Simulation summary

Task: estimate the r2SCAN result for a neutral Zr vacancy in rock-salt ZrN (Fm-3m) (54-atom cell, Zr-rich) (remark: doubtful).
Answer: defect formation enthalpy ΔH$_f$ 2.71 eV

Task: estimate the r2SCAN result for neutral V$_{\mathrm{N}}$ (next to 4 Si) in ordered Sn$_{0.5}$Si$_{2.5}$N$_4$ (R$\bar{3}$m) (28-atom cell, from the pure elements).
Answer: defect formation enthalpy ΔH$_f$ 5.13 eV

Q: What does PBE give for neutral V$_{\mathrm{Si}}$ (site 2 of 2) in ordered Ge$_{0.25}$Si$_{0.75}$O$_2$ (P2/m) (48-atom cell, from the pure elements) (remark: doubtful: it includes the strain energy of another functional's geometry)?
A: The defect formation enthalpy ΔH$_f$ is 13.69 eV.

Task: estimate the LDA result for a neutral Ru interstitial in Ru (Fm-3m) (27-atom cell, from the pure elements) (remark: doubtful).
Answer: defect formation enthalpy ΔH$_f$ 8.09 eV

Task: estimate the PBE result for neutral V$_{\mathrm{S}}$ in a sheet of TiSSe (36-atom cell, from the pure elements).
Answer: defect formation enthalpy ΔH$_f$ 1.84 eV

Task: estimate the r2SCAN result for neutral O$_{\mathrm{i}}$ in titanium vanadium oxide TiVO$_4$ (Cmmm) (24-atom cell, from the pure elements) (remark: doubtful: it includes the strain energy of another functional's geometry).
Answer: defect formation enthalpy ΔH$_f$ 1.33 eV

Task: estimate the PBEsol result for neutral C$_{\mathrm{N}}$ in Hf$_2$Zr$_2$C$_3$N (R3m) (32-atom cell, from the pure elements).
Answer: defect formation enthalpy ΔH$_f$ 2.08 eV

Q: What does PBE give for a neutral Si vacancy (site 2 of 5) in SnSi5C6 (P3m1) (36-atom cell, from the pure elements)?
A: The defect formation enthalpy ΔH$_f$ is 7.09 eV.

Task: estimate the AM05 result for a neutral As-on-Ga antisite (site 2 of 2) in InGa2As3 (P3m1) (24-atom cell, from the pure elements) (remark: doubtful: it includes the strain energy of another functional's geometry).
Answer: defect formation enthalpy ΔH$_f$ 1.57 eV

Task: estimate the PBEsol result for neutral V$_{\mathrm{N}}$ (site 3 of 6) in ordered In$_{0.5}$Ga$_{0.5}$N (P3m1) (36-atom cell, from the pure elements).
Answer: defect formation enthalpy ΔH$_f$ 3.28 eV

Q: What does PBEsol give for neutral C$_{\mathrm{i}}$ in Hf$_5$C$_4$N (R$\bar{3}$m) (30-atom cell, from the pure elements)?
A: The defect formation enthalpy ΔH$_f$ is 4.51 eV.

Q: What does PBE give for a neutral Cr vacancy in ZnCr2O4 (Fd-3m) (28-atom cell, from the pure elements) (remark: not the ground state; doubtful: it includes the strain energy of another functional's geometry)?
A: The defect formation enthalpy ΔH$_f$ is 4.14 eV.